Ba$_{2}$In$_{6}$Ge$_{3}$ (space group P-62m, hexagonal); DFT (r2SCAN); elastic constant C$_{11}$: 45.4 GPa; elastic constant C$_{12}$: 44.7 GPa; elastic constant C$_{13}$: 30.8 GPa; elastic constant C$_{33}$: 62.8 GPa; elastic constant C$_{44}$: 1.4 GPa